Calculated properties

## aqueous [Cd(C3H2O4)2(H2O)3]²⁻, octahedral, singlet, ligand bound by 3 carboxyl O; ligand, in any protonation state: malonate
B3LYP-D4/C-PCM with no outer waters results
d_min(Cd–O_carboxyl): 2.265 angstrom
longest bond distance between Cd and a carboxyl O of the ligand: 2.285 angstrom
length of the shortest Cd–OH₂ bond: 2.373 angstrom
maximum Cd–O distance to coordinated water: 2.425 angstrom